Simulation summary

Ge2 S3 Se1 Sn2 (R3m, rhombohedral) (+2.25% shear strain between [1-100] and [0001]) was studied in DFT (PBEsol), where its mean distance to the closest neighbouring atom equals 2.664 Å, its shortest bond length from Sn to its first coordination sphere equals 2.726 Å and its longest Sn bond length in the first coordination shell equals 3.123 Å.

Mg2BeHgZn2TeS5 (P1) was studied in DFT (PBEsol), where its polycrystalline transverse sound velocity equals 2.414 km/s and its θD from elastic constants equals 289.5 K.

Within GW (G₀W₀@r2SCAN), Cl1 S2 Sb1 Sr1 (C2/m, monoclinic) is found to have a computed band gap of 2.6 eV.

BaCuZn2 (R3m) was studied in PET-OMAD-S (machine-learned potential), where its E_f equals -0.1 eV atom⁻¹.